{"formula": "K2NaBi", "sg": "P63/mmc", "case": "neutral Na vacancy, 32-atom cell, from the pure elements", "xc": "DFT (PBEsol)", "E_f [eV]": 1.31}
{"formula": "NiSr2TeO6", "sg": "I4/m, tetragonal", "case": "neutral vacancy on the strontium sublattice, 30-atom supercell, referenced to the pure elements", "xc": "DFT (PBEsol)", "remark": "not the ground state; doubtful: two programs disagree under PBEsol", "E_f [eV]": 7.93}